Calculated properties

Compound & Space group & System & Functional & Result \\
\hline
MAX-phase CGaTa2 & - & - & DFT-LDA & near-Fermi-level density of states (DOS, window half-width ≈ 0.2 eV) 0.390 states/eV per atom \\
Ag3Ru & P-6m2 & on the lattice of RuRh3 & BEEF-vdW & near-Fermi-level density of states (DOS, window half-width ≈ 0.2 eV) 0.668 states/eV per atom; Fermi velocity averaged over the Fermi surface 4.807 10⁵ m/s; spin polarization near EF 6.20 % \\